Task: estimate the SCAN result for Nb₂Pb₂O₇ (C2/m, monoclinic).
Answer: calculated minimum vertical band gap 3.140 eV

Task: estimate the MN12-SX result for K3AsS4 (I-43m) (on the lattice of Rb3AsS4).
Answer: calculated minimum vertical band gap 3.397 eV and harmonic average of the effective mass of holes over crystal directions 1.762 m_0